1. monoclinic Bi10Mo3O24 (space group C2, No. 5): DFT-r2SCAN vibrational free energy F_vib at T = 50 K 55 meV atom⁻¹, vibrational free energy F_vib at T = 100 K 51 meV atom⁻¹, vibrational free energy F_vib at T = 200 K 35 meV atom⁻¹, vibrational free energy F_vib at T = 298 K 11 meV atom⁻¹, vibrational free energy F_vib at T = 600 K -101 meV atom⁻¹, vibrational free energy F_vib at T = 1000 K -306 meV atom⁻¹